Formula  Space group  Method  Average volume per atom [Å3/atom]
C11H12Cl3NO3  P-1  r²SCAN+rVV10  11.0